Task: estimate the r²SCAN+rVV10 result for CuIn5Se8 (F-43m).
Answer: computed energy band gap 0.00 eV
Experiment gives CuIn5Se8 (phase not stated) an optical gap of 1.32 eV (ordered vacancy compound).

Q: What does r²SCAN+rVV10 give for Cs3TlIn2Br6 (C2/m)?
A: The computed energy band gap is 2.73 eV.